Calculations on a (110)-oriented NiIr₄W₅ surface (P4/mmm) (film 7.7 angstroms in thickness) with SOGGA yield a density of states within about 0.2 eV of the Fermi level of 0.856 states/eV per atom.
Calculations on a (001)-oriented PdCaAs₂ surface (Cmcm) (film 4.6 angstroms in thickness) with MS-B86bl yield a density of states within about 0.2 eV of the Fermi level of 0.530 states/eV per atom.